Computed values

[DFT-LDA] zinc sulphide (ZnS) (space group No. 156), -1.5% biaxial strain in the (10-10) plane: elastic strain energy = 3.997 meV per atom, average in-plane stress (tensile positive) = -2.307 GPa
[BEEF-vdW] Ru4GeSi3 (space group No. 146), at 8 GPa: calculated energy gap = 0.18 eV
[DFT (r2SCAN)] Al5As4Sb (space group No. 82) (remark: without LO-TO splitting): ω_max(Γ) = 351 cm⁻¹
[DFT (r2SCAN)] IrBiTe (space group No. 29): lowest zone-center optical phonon frequency (negative if imaginary) = 77.11 cm⁻¹, average κL at 300 K = 11.56 W/(m K), isotropic average of the lattice thermal conductivity tensor at 300 K in the absence of isotopic disorder = 11.69 W/(m K)